Simulation summary

## gaseous MoH((CH3)3CNH)Cp2
ωB97X-D3(BJ) results
dipole moment: 2.03 D